When F-doped MgZnO2 (Pmc2₁), 3.12% F_O, 1.3×10²¹ cm⁻³ (ordered alloy, periodic array of neutral dopants, site beside 2 Mg and 2 Zn, at the undoped r2SCAN lattice, site symmetry m, no spin-orbit coupling) is calculated with DFT (r2SCAN) (remark: not checked against measurements; another form is close in energy, and other methods may prefer it), the change in VBM energy due to doping, with the host atom cores as reference is -0.040 eV, the retained spectral weight at the valence band maximum (VBM) is 90 %, the VBM weight on F is 0.0 %, the shift of the conduction band minimum on doping, referenced to the host atomic cores is -0.124 eV, the fraction of spectral weight preserved at the conduction band edge is 98 % and the atom-projected weight of F at the conduction band edge EC is 1.1 %.

We ran DFT (r2SCAN) on P on N's site in Ta3N5 (Cmcm) (on the 8f site with 4 Ta neighbours at a mean 2.12 Å) and found that its nearest-neighbour P–N distance, charge state +2 is 1.75 angstrom and its Δr(P) from the lattice site, q = +2 is 2.21 angstrom.

When F trapped at a vacancy in Hf (P63/mmc) (F next to 3 Hf) is calculated with PBEsol on rescaled r²SCAN geometries (remark: not checked against measurements), the ZPE-uncorrected E_bind(F_i–vacancy) with attraction taken as positive is 0.70 eV and the trapping energy of interstitial fluorine at the vacancy (positive if trapping is favourable, including r2SCAN zero-point energy) is 0.69 eV.

We ran HSE06 ΔSCF on an added O atom (bonded to 1 H at 0.96 Å and 1 Si at 1.69 Å with an angle of 110°; 0.9 Å into the Si from the interface) at a regular Si-Si bond with added H and OH (charge 0; 1.0 Å into the Si from the interface) in a stack of SiO2/Si(001) structure after nitridation (remark: atoms' shifts narrowly missed their lab check; one small model of the interface; includes this model's interface dipole) and found that its oxygen 1s binding energy minus its average over the interior of the amorphous SiO2 lacking the defect is -0.37 eV.

We ran LC-ωPBE-D3(BJ)/SMD//B3LYP-D4 on the aqueous cleavage of the Si-N bond of Si(OPO(OH)2)(OH)2-NHSiH3 (a cluster model of nitride in phosphoric acid) by HF with H3PO4 (1 M pre-complexed etchant, +3 explicit H2O, associative route, alternative to the lowest route found) (remark: this method missed its lab check; ωB97M-V's Si-N barriers are far below those from measured etch rates) and found that its ΔG‡ at 25 °C (maximum rise in G from the reactants or any prior minimum) is 32.1 kJ/mol.

When an ordered monolayer of the carboxylic acid C8H8O2 (R-COOH → RCOO* + ½ H2, R = benzyl) on pristine Ir(111) (4.49 molecules per square nanometre, with 2 in the computational cell) is calculated with BEEF-vdW on rev-vdW-DF2 geometries (remark: not checked against measurements), the φ (uncoated substrate) is 5.72 eV.

When Be substituting for Hf in amorphous Hf41Si11N48 (sample mean, one value per site) is calculated with DFT (r2SCAN) (remark: not checked against measurements; a learned potential made the glass), the substitution energy relative to bulk Be and bulk Hf is 2.03 eV.

We ran HSE06-D3(BJ)//r²SCAN+rVV10 with a CCSD(T) cluster correction on the etch step (*O)2SiF2 + HCl(g) → (*O)SiClF2 + *OH (HCl breaking the Si-O back bond; once the site has reacted with 1 HF) on α-quartz SiO2(10-10) with 7.6 vicinal silanols per nm² (periodic slab with a lateral area of 1.31 nm²) (remark: r2SCAN+rVV10 missed its lab check on barriers) and found that its Ea (from the adsorbed state) is 1.73 eV, its transition-state energy relative to the separated reactants is 1.36 eV and its energy barrier for the reverse reaction is 0.91 eV.